DFT results

At the r²SCAN level, monoclinic NiPd3O8 (space group C2/m, no. 12) shows a bulk modulus of 215 GPa.